Computed values

Q: What does r2SCAN give for Ti on In's site in bixbyite In2O3 (space group Ia-3) (C2-symmetric In site, charge +1)?
A: The displacement of Ti from the lattice site is 0.03 Å.